InGaZnO₄ (amorphous, low density, 5.24 g/cm³), In atom (with a share of the trapped electrons; neighbours O at 2.08, 2.21 and 2.25 Å; nearest metal Zn at 2.66 Å; 2.96 Å from the defect) at interstitial H (charge -1; as a hydroxyl; nearest metals Ga at 2.5 Å, In at 2.6 Å, In at 2.9 Å, Ga at 2.9 Å and In at 3.0 Å) by HSE06 on r²SCAN geometries (remark: such values missed their lab check, which had only other elements; a learned potential made the glass; metals trap two of the electrons, and in HSE06 such forms are almost never as stable as charge +1; includes a lasting rearrangement of the glass) => ¹¹⁵In quadrupolar coupling constant C_Q -457 MHz, quadrupolar asymmetry parameter ηQ 0.24